First-principles data

r²SCAN+rVV10 gives a C atom (in C2H5; bonded to 3 H and C) of the adsorbed product of the step GaEt3 → GaEt2* + Et* on bare m-HfO2(-111) surface (coverage 0.76 × 10¹⁴ cm⁻²) (remark: the product may have lower forms) a d_min(C–H) of 1.09 Å, a length of the longest carbon–hydrogen bond of 1.11 Å, a bonded C–C distance of 1.53 Å and a vertical position with respect to the top non-H surface atom prior to adsorption of 1.6 Å.